| formula | symmetry | functional | remark | heat of formation [eV atom⁻¹] |
|---|---|---|---|---|
| TiNiGeV | Pmn21 | GGA-PBEsol | - | -0.37 |
| trigonal Si2CGe | P3m1 | revPBE | - | 0.39 |
| PbHgSe2 | P-6m2 | PET-OMat-S (machine-learned potential) | doubtful: it includes the strain energy of another functional's geometry | -0.16 |
| tetragonal ZrHfSr2O6 | P4/mmm | MACE-MPA-0 (machine-learned potential) | - | -3.44 |
| TaMo3Te8 | P-6m2 | LDA | - | -0.23 |
| cubic MoNb | Pm-3m | AM05 | - | -0.13 |
| SbGaAlN3 | Cc | LDA | doubtful: it includes the strain energy of another functional's geometry | -0.58 |
| TiSiO4 | P-6m2 | r²SCAN | - | -3.13 |
| orthorhombic YMg2B6 | Cmmm | PET-OMat-S (machine-learned potential) | - | -0.26 |
| tetragonal SnHfSrBaO6 | P4/n | LAK | doubtful: it includes the strain energy of another functional's geometry | -3.17 |
| tetragonal TiCuRbN2 | P-4m2 | MACE-MPA-0 (machine-learned potential) | - | -0.53 |
| orthorhombic HfGeSn2O8 | Pmm2 | r²SCAN | doubtful: it includes the strain energy of another functional's geometry | -2.09 |